DFT results

According to r2SCAN, PdCu₃Sb₂ (space group P-4m2, #115) has a density of 8.95 g/cm³, a cohesive energy of 3.57 eV/atom and a states at Fermi level of 0.318 per eV per atom.

According to r2SCAN, Y₂MgPtW₂O₁₂ (space group P2₁, #4) has a density of 7.52 g/cm³, an energy above competing phases of 44 meV/atom and a cohesive energy of 6.27 eV/atom.

At the r2SCAN level, SrNd₂Ga₂O₇ (space group Cmcm, #63) shows a density of 6.95 g/cm³ and an energy above competing phases of 10 meV/atom.

According to r2SCAN+rVV10, PbLa₃Sb₄Se₄S₈ (space group P1, #1) has a density of 5.45 g/cm³, an energy above competing phases of 73 meV/atom and a states at Fermi level of 0.32 per eV per atom.

According to r2SCAN+rVV10, MgGa₂O₄ (space group P-3m1, #164) has a density of 4.94 g/cm³ and a cohesive energy of 5.08 eV/atom. As measured, MgGa2O4 (spinel, Fd-3m) has a density of 5.298 g/cm³ (X-ray density).

At the r2SCAN level, Mg₂P₇Br (space group P-31m, #162) shows a density of 1.98 g/cm³, an energy above competing phases of 100 meV/atom and a cohesive energy of 3.30 eV/atom.

According to r2SCAN, Th₂ZrN₄ (space group Pbam, #55) has a density of 9.52 g/cm³, an energy above competing phases of 58 meV/atom and a cohesive energy of 7.03 eV/atom.

At the r2SCAN+rVV10 level, zinc-blende InSb shows a density of 5.67 g/cm³, an energy above competing phases of -183 meV/atom and a cohesive energy of 2.92 eV/atom. Measurements on InSb (F-43m) find a density of 5.789 g/cm³ (single crystal, 293 K) and a cohesive energy of 128.5 kcal/mol, or 2.786 eV per atom.